According to BLYP, cubic boron phosphide (-1% biaxial strain in the (110) plane) has an E_strain of 3.144 meV atom⁻¹ and a mean biaxial stress (tension positive) of -4.144 GPa.